{"formula": "ScSbSe2Te", "sg": "R3m, rhombohedral", "xc": "PBE+D3(BJ)", "formation energy per atom [eV per atom]": -0.9}
{"formula": "Zr2PtCu", "sg": "P4/mmm, tetragonal", "xc": "DFT (PBEsol)", "formation energy per atom [eV per atom]": -0.5}
{"formula": "Au2Hg6S3O", "sg": "Pmm2, orthorhombic", "xc": "PBE+D3(BJ)", "formation energy per atom [eV per atom]": 0.0}
{"formula": "cadmium sulphide", "sg": "P63/mmc, hexagonal", "xc": "SevenNet-l3i5 (machine-learned potential)", "formation energy per atom [eV per atom]": -0.5, "experimental value": "CdS (hexagonal, P63mc): formation enthalpy -149.4 kJ/mol (298 K)"}
{"formula": "Ti4Ni4Ge2PtSi", "sg": "Pm, monoclinic", "xc": "DFT (PBEsol)", "remark": "doubtful: it includes the strain energy of another functional's geometry", "formation energy per atom [eV per atom]": -0.7}
{"formula": "potassium hydrogen sulfide", "sg": "P21/m, monoclinic", "xc": "r2SCAN meta-GGA", "remark": "doubtful: it includes the strain energy of another functional's geometry", "formation energy per atom [eV per atom]": -0.9, "experimental value": "KHS (R-3m): formation enthalpy -63.31 kcal/mol"}
{"formula": "TaWMo2", "sg": "Fm-3m, cubic", "xc": "PET-OMAD-S (machine-learned potential)", "formation energy per atom [eV per atom]": -0.1}
{"formula": "PdTa2Se5", "sg": "Cmcm, orthorhombic", "xc": "PET-OMat-S (machine-learned potential)", "remark": "doubtful: it includes the strain energy of another functional's geometry", "formation energy per atom [eV per atom]": -0.7}
{"formula": "ZrSnS2Se2", "sg": "P2/m", "xc": "PBE+D3(BJ)", "formation energy per atom [eV per atom]": -0.9}
{"formula": "Hf2TiCN2", "sg": "I4/mmm, tetragonal", "xc": "PET-OMat-S (machine-learned potential)", "formation energy per atom [eV per atom]": -1.6}
{"formula": "thorite (thorium orthosilicate)", "xc": "DFT (PBEsol)", "formation energy per atom [eV per atom]": -3.5, "experimental value": "formation enthalpy -2117.5 kJ/mol (thorite, 298.15 K)"}
{"formula": "Ta3Ge5Si", "sg": "C2, monoclinic", "xc": "PET-OMAD-S (machine-learned potential)", "formation energy per atom [eV per atom]": -0.4}
{"formula": "Mg3SSeTe", "sg": "P3m1, trigonal", "xc": "r2SCAN meta-GGA", "remark": "doubtful: it includes the strain energy of another functional's geometry", "formation energy per atom [eV per atom]": -1.3}
{"formula": "TiPI", "sg": "P3m1", "case": "sheet, 1 layer", "xc": "MACE-MPA-0 (machine-learned potential)", "remark": "doubtful: it includes the strain energy of another functional's geometry", "formation energy per atom [eV per atom]": -0.7}
{"formula": "delta-Ni2Al3", "xc": "PET-OMat-S (machine-learned potential)", "formation energy per atom [eV per atom]": -0.6, "experimental value": "formation enthalpy -67.5 kcal/mol (298 K)"}
{"formula": "Ga2AlInS6", "sg": "R3", "xc": "revPBE+D3(BJ)", "formation energy per atom [eV per atom]": -0.8}